{"formula": "Mn3Fe3GaSi", "sg": "R3m", "case": "+1.5% [0001] uniaxial strain", "xc": "PBE", "remark": "doubtful", "total magnetic moment per atom [μB/atom]": 0.50}